Computed values

With r2SCAN with half a core hole, we obtain for an O atom (neighbours Ga at 1.83 Å (which has 4 O), Ga at 1.93 Å (5 O), Zn at 2.04 Å (4 O)) in amorphous InGaZnO₄ cooled from the melt at 3 K/ps (defect-free, quenched sample 4, 1 eV broadening, energy scale calibrated to ZnO's measured peak) (remark: not checked against measurements; a learned potential made the glass) an O K-edge absorption cross section at the 1st of 4 peaks of 1.02 Mb, an oxygen K-edge photoabsorption cross section at peak 2 of 4 of 0.94 Mb, an O K-edge absorption cross section at the 3rd of 4 peaks of 1.04 Mb and a photoabsorption cross-section σ at O K-edge peak 4 of 4 of 0.43 Mb.